Calculated properties

HSE06 gives MgNiO₃ [R3̄] a theoretical VBM–CBM gap of 3.12 eV.
r2SCAN+rVV10 predicts that ordered Li₄GeTe₀.₅Se₃.₅ [P2₁/m] has a theoretical VBM–CBM gap of 1.77 eV.
HSE06 predicts that K₈Mg₇RuF₂₄ [Pm3̄m] has a theoretical VBM–CBM gap of 4.56 eV.
PBEsol predicts that Y2Si2O7 [C2] has a theoretical VBM–CBM gap of 4.61 eV.